Within r2SCAN+D3(BJ), tetragonal CuIn2PSe2 in I-4m2, tetragonal is found to have a calculated ε(lowest unoccupied) − ε(highest occupied) of 0.153 eV.
V substituting for Cd in rock-salt CdS in Fm-3m (12.5% V) was studied in revPBE0, where its calculated ε(lowest unoccupied) − ε(highest occupied) equals 1.621 eV, its net spin magnetization integrated over the cell equals 3 μ_B and its largest local spin magnetic moment μ_spin equals 2.721 μ_B.
Within GGA-PBEsol, Be substituting for Ga (site 3 of 5) in InGa5BAs7 in R3m (5% Be) is found to have a calculated ε(lowest unoccupied) − ε(highest occupied) of 0.000 eV.
Within PBEsol+D3(BJ), the In_Al^0 defect in orthorhombic AlAs6Ga3In2 in Pmm2, orthorhombic (48-atom cell) is found to have a calculated ε(lowest unoccupied) − ε(highest occupied) of 0.176 eV.
Within r²SCAN, the Sb_Sn defect in stannite Ag2SnTe4Zn (1 in 4) is found to have a calculated ε(lowest unoccupied) − ε(highest occupied) of 0.000 eV.
orthorhombic MgO3V in Cmcm, orthorhombic was studied in DD-PBE0, where its calculated ε(lowest unoccupied) − ε(highest occupied) equals 5.076 eV and its largest local spin magnetic moment μ_spin equals 0.794 μ_B.
The Bi_Sr defect (6-fold site) in tetragonal tristrontium silicate (Sr3SiO5) in P4/ncc, tetragonal (1 in 12) was studied in DD-RSH-CAM, where its calculated ε(lowest unoccupied) − ε(highest occupied) equals 3.170 eV, its net spin magnetization integrated over the cell equals 1 μ_B and its largest local spin magnetic moment μ_spin equals 0.222 μ_B.
The F_i^0 defect in trigonal CdF6GaIn in P312, trigonal (27-atom cell) was studied in HSE, where its calculated ε(lowest unoccupied) − ε(highest occupied) equals 1.615 eV, its net spin magnetization integrated over the cell equals 1 μ_B and its largest local spin magnetic moment μ_spin equals 0.234 μ_B.
Within evGW0@r2SCAN, monoclinic BrCl3W in C2/m, monoclinic is found to have a calculated ε(lowest unoccupied) − ε(highest occupied) of 1.573 eV.
monoclinic ordered Sn0.4Ge0.3Si0.3 in Cm, monoclinic was studied in HSE, where its calculated ε(lowest unoccupied) − ε(highest occupied) equals 0.072 eV.
Within GGA-PBEsol, orthorhombic CuGaO4Pd in Imma, orthorhombic is found to have a calculated ε(lowest unoccupied) − ε(highest occupied) of 0.183 eV.
P substituting for Se (site 2 of 4) in In2GaSe2S in P3m1 (1 in 16) was studied in rVV10, where its calculated ε(lowest unoccupied) − ε(highest occupied) equals 0.000 eV.
The Zr_Li defect in ferroelectric lithium niobate in R3c, rhombohedral (1 in 8) was studied in AK13, where its calculated ε(lowest unoccupied) − ε(highest occupied) equals 0.000 eV.
Within HSE, stannite-type CZTSe is found to have a calculated ε(lowest unoccupied) − ε(highest occupied) of 0.715 eV.
Within HSE, the V_Si^0 defect in monoclinic ordered Mg0.5Zn1.5SiO4 in C2, monoclinic (28-atom cell) is found to have a calculated ε(lowest unoccupied) − ε(highest occupied) of 2.629 eV, a net spin magnetization integrated over the cell of 4 μ_B and a largest local spin magnetic moment μ_spin of 0.749 μ_B.
The Ge_I^0 defect (next to 1 Ge and 2 Sr) in a sheet of Ge2I6Sr (27-atom cell) was studied in r²SCAN, where its calculated ε(lowest unoccupied) − ε(highest occupied) equals 0.881 eV.